Simulation summary

| Compound | System | Functional | Remark | Result |
|---|---|---|---|---|
| Sc–O bond cleavage in ScCl₂(H₂O)-OSc(OH)₂(H₂O) (a cluster model of Sc₂O₃) by H₂O₂ in aqueous solution with the reagent's O–O bond left intact | 3 added explicit waters, c(etchant) = 1 mol/L, via initial addition of the new group to the metal | LC-ωPBE-D3(BJ)/SMD//B3LYP-D4 | this method missed its lab check; the change with temperature is unreliable; the metal has fewer neighbors than in many solids, so may react far more easily than its film; the metal may hold too few waters; ωB97M-V's barriers on metals are below measured ones; forms with a further bridge, which can be much lower, were left out | lg(k/s⁻¹) per bond from Eyring theory at 80 °C and c(etchant) = 1 mol/L 5.4 |
| water-induced Si–O bond scission in aqueous SiF₃-OSiH₃ (a molecular model of SiO₂) | no additional explicit waters, 1 M etchant, associative pathway | LC-ωPBE-D3(BJ)/SMD//B3LYP-D4 | this method missed its lab check; the change with temperature is unreliable | base-10 logarithm of the per-bond Eyring rate (s⁻¹) in neat water at 80 °C -4.1; base-10 logarithm of the per-bond Eyring rate (s⁻¹) in neat water at 160 °C -1.8 |
| wet-etch step hydrolysing the Si-H bond of SiH(GeH₃)₂-H (SiGe cluster model) with water and assisting NH₃ | 3 extra explicit H2O, [etchant] = 1 M, associative pathway | LC-ωPBE-D3(BJ)/SMD//B3LYP-D4 | this method missed its lab check; the change with temperature is unreliable; rough, as its top isn't a saddle | lg(k/s⁻¹) per bond from Eyring theory at 80 °C and c(etchant) = 1 mol/L -3.8 |
| reaction of the F⁻ anion with SiH(GeH₃)₂–OH (model compound for SiGe) that cleaves the Si–O linkage in water | 3 extra explicit H2O, [etchant] = 1 M, associative pathway | r2SCAN-D4/SMD//B3LYP-D4 | this method missed its lab check; the change with temperature is unreliable; rough, as its top isn't a saddle | lg(k/s⁻¹) per bond from Eyring theory at 80 °C and c(etchant) = 1 mol/L -1.0 |
| the aqueous cleavage of the Si-O bond of SiF-O at a corner of the prism Si6O9, on the edge between its two triangles, whose other corners bear H (a cluster model of SiO2) by HF2⁻ | 3 further explicit waters, etchant at 1 mol/L, associative path | ωB97M-V/C-PCM//B3LYP-D4 | this method missed its lab check; the change with temperature is unreliable | lg(k/s⁻¹) per bond from Eyring theory at 80 °C and c(etchant) = 1 mol/L 5.2 |
| acid hydrolysis of the In–N bond in the InN cluster model In(OH)₂(H₂O)-NHIn(OH)₂(H₂O) by aqueous H₃O⁺ | 3 additional explicit water molecules, 1 M etchant, hydrolysis | ωB97M-V/C-PCM//B3LYP-D4 | this method missed its lab check; the change with temperature is unreliable; the metal has fewer neighbors than in many solids, so may react far more easily than its film; the metal may hold too few waters; ωB97M-V's barriers on metals are below measured ones; forms with a further bridge, which can be much lower, were left out | lg(k/s⁻¹) per bond from Eyring theory at 80 °C and c(etchant) = 1 mol/L 1.2; lg(k/s⁻¹) per bond from Eyring theory at 160 °C and c(etchant) = 1 mol/L 3.5 |
| aqueous oxidation of the Si-H bond of Si(SiH₃)₂(OH)-H (a cluster model of silicon) by H₂O₂ with HCl | 3 additional explicit water molecules, 1 M preassociated etchant, stepwise oxidation | ωB97M-V/C-PCM//B3LYP-D4 | this method missed its lab check; the change with temperature is unreliable | log10 of the Eyring rate constant per bond (s⁻¹) at 80 °C and 1 M preassociated etchant -3.0 |
| aqueous oxidation of the Si-As bond of SiF3-AsH2 (a cluster model of arsenic-doped silicon) by HO2⁻ | multistep oxidation in 1 M etchant with 3 extra explicit solvent waters | PBE0-D3(BJ)/SMD//B3LYP-D4 | this method missed its lab check; the change with temperature is unreliable | lg(k/s⁻¹) per bond from Eyring theory at 80 °C and c(etchant) = 1 mol/L 7.9 |
| Si-Si scission by F⁻(aq) (Si model cluster: Si(SiH₃)F₂-SiH₃) | 2 extra explicit H2O, [etchant] = 1 M, associative pathway | DLPNO-CCSD(T)/CBS//B3LYP-D4 plus ωB97M-V/SMD solvation | this method missed its lab check; the change with temperature is unreliable | lg(k/s⁻¹) per bond from Eyring theory at 80 °C and c(etchant) = 1 mol/L 3.4 |
| the aqueous oxidation of the Si-Si bond of Si(OH)-Si at a corner of a ten-atom cage cut from silicon and capped with H, as on a (111) face (a cluster model of silicon) by H2O2 with HCl | 3 further explicit waters, etchant at 1 mol/L, its parts already together, multistep oxidation | r2SCAN-D4/SMD//B3LYP-D4 | this method missed its lab check; the change with temperature is unreliable | log10 of the Eyring rate constant per bond (s⁻¹) at 80 °C and 1 M preassociated etchant -0.7 |
| Si–O cleavage reaction Si(CH₃)₂(OH)–OSi(OH)₃ + OH⁻ + N(CH₃)₄⁺ in water (cluster model of low-κ OSG) | 3 additional explicit water molecules, 1 M preassociated etchant, associative pathway | r2SCAN-D4/SMD//B3LYP-D4 | this method missed its lab check; the change with temperature is unreliable | log10 of the Eyring rate constant per bond (s⁻¹) at 80 °C and 1 M preassociated etchant -0.8 |
| H₂O₂-induced oxidation in water of the Al–As linkage in an Al(OH)₂(H₂O)–AsH₂ cluster representing AlAs | multistep oxidation in 1 M etchant with 3 extra explicit solvent waters | LC-ωPBE-D3(BJ)/SMD//B3LYP-D4 | this method missed its lab check; the change with temperature is unreliable; the metal has fewer neighbors than in many solids, so may react far more easily than its film; the metal may hold too few waters; ωB97M-V's barriers on metals are below measured ones | lg(k/s⁻¹) per bond from Eyring theory at 80 °C and c(etchant) = 1 mol/L 0.8 |
| the aqueous cleavage of the Ti-O bond of Ti(OH)3-OTi(OH)3 (a cluster model of TiO2) by HF | 6 further explicit waters, etchant at 1 mol/L, a path on which the metal first binds the new group | PBE0-D3(BJ)/SMD//B3LYP-D4 | this method missed its lab check; the change with temperature is unreliable; the metal has fewer neighbors than in many solids, so may react far more easily than its film; the metal may hold too few waters; ωB97M-V's barriers on metals are below measured ones; forms with a further bridge, which can be much lower, were left out | lg(k/s⁻¹) per bond from Eyring theory at 80 °C and c(etchant) = 1 mol/L 6.0 |
| the aqueous cleavage of the Si-Si bond of SiF3-SiH3 (a cluster model of silicon) by NH2O⁻ | 3 further explicit waters, etchant at 1 mol/L, associative path | LC-ωPBE-D3(BJ)/SMD//B3LYP-D4 | this method missed its lab check; the change with temperature is unreliable | lg(k/s⁻¹) per bond from Eyring theory at 80 °C and c(etchant) = 1 mol/L 4.3 |
| the aqueous cleavage of the Sn-O bond of Sn(OH)3-OZn(OH)(H2O)2 (a cluster model of an oxide of In, Ga, Zn or Sn, such as IGZO or ITO) by oxalic acid | 3 further explicit waters, etchant at 1 mol/L, a path on which the metal first binds the new group | ωB97M-V/C-PCM//B3LYP-D4 | this method missed its lab check; the change with temperature is unreliable; the metal has fewer neighbors than in many solids, so may react far more easily than its film; the metal may hold too few waters; ωB97M-V's barriers on metals are below measured ones; forms with a further bridge, which can be much lower, were left out | lg(k/s⁻¹) per bond from Eyring theory at 80 °C and c(etchant) = 1 mol/L 0.2 |
| Zr–O bond rupture upon OH⁻ attack on the Zr-silicate model compound Zr(OSiH₃)₂(OH)-OSiH₃ in aqueous media | 3 additional explicit water molecules, 1 M etchant, hydrolysis | ωB97M-V/C-PCM//B3LYP-D4 | this method missed its lab check; the change with temperature is unreliable; the vibrations don't confirm a saddle; the metal has fewer neighbors than in many solids, so may react far more easily than its film; the metal may hold too few waters; ωB97M-V's barriers on metals are below measured ones; forms with a further bridge, which can be much lower, were left out | lg(k/s⁻¹) per bond from Eyring theory at 80 °C and c(etchant) = 1 mol/L 3.4 |
| wet etching of the B-O bond of [BF₃-OSiH₃]⁻ by water (cluster model of borosilicate glass) | model with 3 extra explicit waters, reacting directly in pure water without forming an adduct | ωB97M-V/C-PCM//B3LYP-D4 | this method missed its lab check; the change with temperature is unreliable | base-10 logarithm of the per-bond Eyring rate (s⁻¹) in neat water at 80 °C -12.3; base-10 logarithm of the per-bond Eyring rate (s⁻¹) in neat water at 160 °C -8.8 |
| aqueous H₂O₂/F⁻ oxidation of the Ge-Si bond in a GeH(OH)₂-SiH₃ cluster representing SiGe | 3 additional explicit water molecules, 1 M preassociated etchant, stepwise oxidation | LC-ωPBE-D3(BJ)/SMD//B3LYP-D4 | this method missed its lab check; the change with temperature is unreliable; ωB97M-V's barriers for Ge and SiGe are far above those from measured etch rates | log10 of the Eyring rate constant per bond (s⁻¹) at 80 °C and 1 M preassociated etchant -3.0 |
| W–N bond cleavage in WO₂(OH)-NHWO₂OH (a cluster model of an oxidized tungsten nitride surface) by HCl in aqueous solution | explicit solvation by 3 extra waters, 1 molar etchant in preassociated form, bond from metal to entering group formed first | LC-ωPBE-D3(BJ)/SMD//B3LYP-D4 | this method missed its lab check; the change with temperature is unreliable; the metal has fewer neighbors than in many solids, so may react far more easily than its film; the metal may hold too few waters; ωB97M-V's barriers on metals are below measured ones; forms with a further bridge, which can be much lower, were left out | log10 of the Eyring rate constant per bond (s⁻¹) at 80 °C and 1 M preassociated etchant 8.0 |
| Si–N bond cleavage by aqueous H₂PO₄⁻ in the silicon nitride cluster model Si(NHSiH₃)F₂-NHSiH₃ | 3 extra explicit H2O, [etchant] = 1 M, associative pathway | ωB97M-V/C-PCM//B3LYP-D4 | this method missed its lab check; the change with temperature is unreliable; ωB97M-V's Si-N barriers are far below those from measured etch rates | lg(k/s⁻¹) per bond from Eyring theory at 80 °C and c(etchant) = 1 mol/L 6.3; lg(k/s⁻¹) per bond from Eyring theory at 160 °C and c(etchant) = 1 mol/L 5.7 |
| the aqueous oxidation of the Ge-Si bond of GeH2(OH)-SiH3 (a cluster model of SiGe) by H2O2 with F⁻ | 3 further explicit waters, etchant at 1 mol/L, its parts already together, multistep oxidation | r2SCAN-D4/SMD//B3LYP-D4 | this method missed its lab check; the change with temperature is unreliable; ωB97M-V's barriers for Ge and SiGe are far above those from measured etch rates | log10 of the Eyring rate constant per bond (s⁻¹) at 80 °C and 1 M preassociated etchant 2.8 |
| Si–N bond cleavage by aqueous HF₂⁻ in the silicon nitride cluster model Si(NH₂)₂(OH)-NHSiH₃ | with 1 more explicit water and 1 M etchant, adduct-forming associative path | DLPNO-CCSD(T)/CBS//B3LYP-D4 plus ωB97M-V/SMD solvation | this method missed its lab check; the change with temperature is unreliable; probably overstates the barrier, as another protonated group would leave first; with so few waters the barrier may be far off; ωB97M-V's Si-N barriers are far below those from measured etch rates | lg(k/s⁻¹) per bond from Eyring theory at 80 °C and c(etchant) = 1 mol/L 2.3 |
| attack of two HF molecules in water that cleaves the Si–O bond of Si(OH)F₂-OSi(OH)₃ (a molecular model of SiO₂) | 3 additional explicit water molecules, 1 M preassociated etchant, associative pathway | r2SCAN-D4/SMD//B3LYP-D4 | this method missed its lab check; the change with temperature is unreliable | log10 of the Eyring rate constant per bond (s⁻¹) at 80 °C and 1 M preassociated etchant 7.3 |
| F⁻-induced cleavage of the Si-C bond of SiF₃-CH₂NH₂ in water (cluster model of an as-deposited or plasma-treated low-k film) | 3 extra explicit H2O, [etchant] = 1 M, associative pathway | ωB97M-V/C-PCM//B3LYP-D4 | this method missed its lab check; the change with temperature is unreliable | lg(k/s⁻¹) per bond from Eyring theory at 80 °C and c(etchant) = 1 mol/L -3.1 |
| Y–O bond cleavage in Y(OH)F(H₂O)-OY(OH)₂(H₂O) (a cluster model of Y₂O₃) by H₂O₂ in aqueous solution with the reagent's O–O bond left intact | 3 added explicit waters, c(etchant) = 1 mol/L, via initial addition of the new group to the metal | ωB97M-V/C-PCM//B3LYP-D4 | this method missed its lab check; the change with temperature is unreliable; the metal has fewer neighbors than in many solids, so may react far more easily than its film; the metal may hold too few waters; ωB97M-V's barriers on metals are below measured ones; forms with a further bridge, which can be much lower, were left out | lg(k/s⁻¹) per bond from Eyring theory at 80 °C and c(etchant) = 1 mol/L 4.1 |
| Si–N bond cleavage by aqueous OH⁻ in the silicon nitride cluster model Si(OH)₃-NHSiF₃ | 3 extra explicit H2O, [etchant] = 1 M, associative pathway | PBE0-D3(BJ)/SMD//B3LYP-D4 | this method missed its lab check; the change with temperature is unreliable; ωB97M-V's Si-N barriers are far below those from measured etch rates | lg(k/s⁻¹) per bond from Eyring theory at 80 °C and c(etchant) = 1 mol/L 2.8 |
| reaction of the F⁻ anion with Ga(OH)F(H₂O)–NHGa(OH)₂(H₂O) (model compound for GaN) that cleaves the Ga–N linkage in water | 3 added explicit waters, c(etchant) = 1 mol/L, via initial addition of the new group to the metal | r2SCAN-D4/SMD//B3LYP-D4 | this method missed its lab check; the change with temperature is unreliable; the metal has fewer neighbors than in many solids, so may react far more easily than its film; the metal may hold too few waters; ωB97M-V's barriers on metals are below measured ones; forms with a further bridge, which can be much lower, were left out | lg(k/s⁻¹) per bond from Eyring theory at 80 °C and c(etchant) = 1 mol/L 5.2 |
| Si–N bond cleavage in Si(NH₂)₃-N(CH₃)SiH₃ (a cluster model of SiCN) by H₃PO₄ in aqueous solution | 3 extra explicit H2O, [etchant] = 1 M, associative pathway | r2SCAN-D4/SMD//B3LYP-D4 | this method missed its lab check; the change with temperature is unreliable; probably overstates the barrier, as another protonated group would leave first; ωB97M-V's Si-N barriers are far below those from measured etch rates | lg(k/s⁻¹) per bond from Eyring theory at 80 °C and c(etchant) = 1 mol/L 6.3; lg(k/s⁻¹) per bond from Eyring theory at 160 °C and c(etchant) = 1 mol/L 7.4 |
| breaking of the Ge-Si bond in a cluster model of SiGe, Ge(SiH₃)(OH)₂-SiH₃, on reaction with HF₂⁻ in the aqueous phase | 6 extra explicit H2O, [etchant] = 1 M, associative pathway | PBE0-D3(BJ)/SMD//B3LYP-D4 | this method missed its lab check; the change with temperature is unreliable; ωB97M-V's barriers for Ge and SiGe are far above those from measured etch rates | lg(k/s⁻¹) per bond from Eyring theory at 80 °C and c(etchant) = 1 mol/L -8.2 |
| hydrolysis of the B-O bond in B(OH)₂-OSi(OH)₃ (a borosilicate glass cluster model) by water in aqueous solution | model with 2 extra explicit waters, reacting associatively in pure water | ωB97M-V/C-PCM//B3LYP-D4 | this method missed its lab check; the change with temperature is unreliable | base-10 logarithm of the per-bond Eyring rate (s⁻¹) in neat water at 80 °C -1.4; base-10 logarithm of the per-bond Eyring rate (s⁻¹) in neat water at 160 °C -0.6 |
| Zr–O bond cleavage in Zr(OH)₂F-OZr(OH)₃ (a cluster model of ZrO₂) by HF in aqueous solution | 3 added explicit waters, c(etchant) = 1 mol/L, via initial addition of the new group to the metal | r2SCAN-D4/SMD//B3LYP-D4 | this method missed its lab check; the change with temperature is unreliable; the metal has fewer neighbors than in many solids, so may react far more easily than its film; the metal may hold too few waters; ωB97M-V's barriers on metals are below measured ones; forms with a further bridge, which can be much lower, were left out | lg(k/s⁻¹) per bond from Eyring theory at 80 °C and c(etchant) = 1 mol/L 6.0 |
| reaction of the F⁻ anion with SiF₃–NHCH₃ (model compound for SiCN) that cleaves the Si–N linkage in water | 3 extra explicit H2O, [etchant] = 1 M, associative pathway | PBE0-D3(BJ)/SMD//B3LYP-D4 | this method missed its lab check; the change with temperature is unreliable; ωB97M-V's Si-N barriers are far below those from measured etch rates | lg(k/s⁻¹) per bond from Eyring theory at 80 °C and c(etchant) = 1 mol/L 6.2 |